Formula & Symmetry & System & Functional & Result \\
\hline
Ti2SiGe & Pmmm & -0.5% biaxial strain in the (001) plane & PET-OMAD-S (machine-learned potential) & energy relative to the unstrained cell 0.571 meV/atom; mean in-plane stress, positive in tension -1.251 GPa \\
Pb2SnTiO6 & P4mm, no. 99 & -4.5% biaxial strain in the (001) plane, other dimensions held & PBE & energy relative to the unstrained cell 63.50 meV/atom; mean in-plane stress, positive in tension -17.91 GPa \\
Bi2TeSe & P3m1, no. 156 & +1% biaxial strain in the (0001) plane & PBE+D3(BJ) & energy relative to the unstrained cell 1.372 meV/atom; mean in-plane stress, positive in tension 0.691 GPa \\
cubic TiS2 & Fd-3m, no. 227 & +0.75% biaxial strain in the (001) plane & PET-OMAD-S+D3(BJ) (machine-learned potential) & energy relative to the unstrained cell 0.516 meV/atom; mean in-plane stress, positive in tension 0.626 GPa \\
S-phase MgCuAl2 & - & +0.75% shear strain between [100] and [010] & PET-OMAD-S (machine-learned potential) & energy relative to the unstrained cell 0.091 meV/atom; shear stress 0.251 GPa \\
Ta2W3MoN6 & P3m1, no. 156 & +3% biaxial strain in the (11-20) plane, other dimensions held & PET-OMat-S (machine-learned potential) & energy relative to the unstrained cell 41.60 meV/atom; mean in-plane stress, positive in tension 16.98 GPa \\
ZrSnHf2Si4O16 & Immm, no. 71 & -2.4% biaxial strain in the (001) plane & PET-MAD-S 1.6 (machine-learned potential) & energy relative to the unstrained cell 17.82 meV/atom; mean in-plane stress, positive in tension -12.28 GPa \\
In2AlGaO6 & Cm, no. 8 & -4.5% biaxial strain in the (100) plane, other dimensions held & SevenNet-0 (machine-learned potential) & energy relative to the unstrained cell 57.63 meV/atom; mean in-plane stress, positive in tension -17.64 GPa \\
rhombohedral LaFeO3 & R-3c, no. 167 & -3% biaxial strain in the (0001) plane & CHGNet 0.3.0 (machine-learned potential) & energy relative to the unstrained cell 18.66 meV/atom; mean in-plane stress, positive in tension -8.094 GPa \\
In3GaSb4 & R3m, no. 160 & +0.75% uniaxial strain along [0001] & PET-MAD-S 1.6 (machine-learned potential) & energy relative to the unstrained cell 0.410 meV/atom; uniaxial stress, positive in tension 0.541 GPa \\
ScInO3 & R32, no. 155 & -4.5% biaxial strain in the (0001) plane, other dimensions held & RPBE & energy relative to the unstrained cell 70.35 meV/atom; mean in-plane stress, positive in tension -21.18 GPa \\
Na2CdSnSe4 & C2/m, no. 12 & -0.75% biaxial strain in the (010) plane & PET-OMAD-S (machine-learned potential) & energy relative to the unstrained cell 0.633 meV/atom; mean in-plane stress, positive in tension -0.564 GPa \\